DFT results

Task: estimate the r2SCAN result for a (0001)-oriented rhombohedral Lu6WO12 surface (R-3, #148).
Answer: γ_surf 0.94 J/m^2

Task: estimate the r2SCAN result for a (110)-oriented tetragonal Fe8Al surface (I4/mmm, #139).
Answer: γ_surf 2.27 J/m^2

Task: estimate the r2SCAN+rVV10 result for a (211)-oriented tetragonal Al2SbAs surface (I-42d, #122).
Answer: γ_surf 0.94 J/m^2

Task: estimate the r2SCAN result for the (010) surface of Tl4GeS4 (Cc).
Answer: γ_surf 0.16 J/m^2

Task: estimate the r2SCAN result for a (101)-oriented orthorhombic TiIrSi surface (Pnma, #62).
Answer: γ_surf 2.36 J/m^2

Q: What does r2SCAN give for the (31-1) surface of Y3HfN4 (C2/m)?
A: The γ_surf is 1.24 J/m^2.

Task: estimate the r2SCAN result for a (001)-oriented monoclinic RbLiCd3S4 surface (Cm, #8) (alt. termination).
Answer: γ_surf 0.53 J/m^2

Task: estimate the r2SCAN result for the (310) surface of CoBe (Pm-3m).
Answer: γ_surf 2.44 J/m^2

Q: What does r2SCAN give for the (11-20) surface of Hf6NiAl2 (P-62m) (no spin)?
A: The γ_surf is 2.05 J/m^2.

Task: estimate the r2SCAN result for a (121)-oriented orthorhombic YVO3 surface (Pnma, #62).
Answer: γ_surf 1.46 J/m^2

Q: What does r2SCAN give for the (211) surface plane of cubic MgTe (magnesium telluride) (F-43m, #216)?
A: The γ_surf is 0.54 J/m^2.

Task: estimate the r2SCAN result for a (110)-oriented A-site-ordered perovskite CaMn3V4O12 surface.
Answer: γ_surf 1.35 J/m^2

Task: estimate the r2SCAN+rVV10 result for a (111)-oriented monoclinic AgCdAlTe3 surface (Cc, #9).
Answer: γ_surf 0.45 J/m^2

Q: What does r2SCAN give for a (0001)-oriented trigonal Fe2Co3Ga surface (P-3m1, #164)?
A: The γ_surf is 2.63 J/m^2.

Q: What does r2SCAN give for a (10-13)-oriented hexagonal Zr2MnFe3 surface (P63/mmc, #194)?
A: The γ_surf is 2.23 J/m^2.

Q: What does r2SCAN give for a (010)-oriented monoclinic MnFe6Al3 surface (P21/m, #11)?
A: The γ_surf is 2.04 J/m^2.

Task: estimate the r2SCAN result for the (10-13) surface of TiAuAl (P63/mmc).
Answer: γ_surf 1.57 J/m^2

Q: What does r2SCAN+rVV10 give for the (10-12) surface of BiPd2Te3 (P-3m1)?
A: The γ_surf is 0.56 J/m^2.

Q: What does r2SCAN give for a (001)-oriented orthorhombic dicalcium germanide surface?
A: The γ_surf is 0.72 J/m^2.

Q: What does r2SCAN give for a (001)-oriented orthorhombic TiSnSb surface (Fddd, #70)?
A: The γ_surf is 0.99 J/m^2.

Q: What does r2SCAN give for a (01-18)-oriented rhombohedral Ti3MoC4 surface (R-3m, #166)?
A: The γ_surf is 1.55 J/m^2.

Task: estimate the r2SCAN result for the (110) surface of Au2ZrAl (Fm-3m).
Answer: γ_surf 1.37 J/m^2

Task: estimate the r2SCAN+rVV10 result for a (001)-oriented orthorhombic SrInI3 surface (Cmcm, #63).
Answer: γ_surf 0.23 J/m^2

Task: estimate the r2SCAN result for the (121) surface of BeCdGe2P4 (I-4).
Answer: γ_surf 0.84 J/m^2